| compound | symmetry | system | functional | absorption coefficient at 589 nm [per μm] | theoretical maximum solar cell efficiency for a film 500 nm thick [%] | electronic contribution to the relative permittivity at the independent-particle level | Abbe's number |
|---|---|---|---|---|---|---|---|
| Ti16Ge8O47Te | P1 | gap: HSE06, wavelength: 589, thickness: 500 | r2SCAN with independent particles and HSE06's gap | 0.00 | 1.6 | 3.00 | 22.2 |